Calculated properties

With r²SCAN+rVV10, we obtain for a full inhibitor layer of (dimethylamino)trimethylsilane (bound by SiMe3(NMe2) → SiC5H14N* + ½ H2) on clean Cu(110) (lateral cell area 1.08 nm², 1.9 molecules per square nanometre) an average C-Cu distance in the surface bonds of 2.09 angstrom, an average N-Cu distance in the surface bonds of 2.10 angstrom, a mean qB of the largest adsorbed fragment of each molecule of -0.40 e and a change in the surface-normal dipole moment per cell compared with the uninhibited surface, positive if its positive end is on the vacuum side of 0.75 e Å.